First-principles data

| Formula | Symmetry | Method | Calculated lowest direct band-gap energy E$_{dir}$ [eV] |
|---|---|---|---|
| delafossite AgAlO$_2$ | R$\bar{3}$m | DSH | 5.023 |
| LiCa$_2$AgP$_2$ | P$\bar{6}$m2 | LC-ωPBE | 6.294 |